r2SCAN meta-GGA gives ScIn3S6 [Pm] a r2SCAN-calculated ε_inf of 6.20. r2SCAN meta-GGA gives CdHgS2 [P-4m2] a r2SCAN-calculated ε_inf of 7.36. r2SCAN meta-GGA gives pseudowollastonite-type SrSiO3 a r2SCAN-calculated ε_inf of 2.63. r2SCAN meta-GGA predicts that Bi2SrTe4 [R-3m] has a r2SCAN-calculated ε_inf of 13.67. r2SCAN meta-GGA gives chalcopyrite GaAgS2 [I-42d] a r2SCAN-calculated ε_inf of 6.24. When it is measured, the electronic permittivity is 5.7 (chalcopyrite). r2SCAN meta-GGA gives TiHfO4 [P21212] a r2SCAN-calculated ε_inf of 5.52. r2SCAN meta-GGA predicts that ZrSi2O6 [C2/c] has a r2SCAN-calculated ε_inf of 2.99. r2SCAN meta-GGA predicts that RbSbF5 [P1] has a r2SCAN-calculated ε_inf of 2.15. r2SCAN meta-GGA gives monoclinic Ag2CO3 a r2SCAN-calculated ε_inf of 4.32. r2SCAN meta-GGA gives YHfF7 [P21] a r2SCAN-calculated ε_inf of 2.19. r2SCAN meta-GGA gives ZnMgS2 [I-42d] a r2SCAN-calculated ε_inf of 4.50. r2SCAN meta-GGA predicts that Mg4Te3S [Pmm2] has a r2SCAN-calculated ε_inf of 4.78.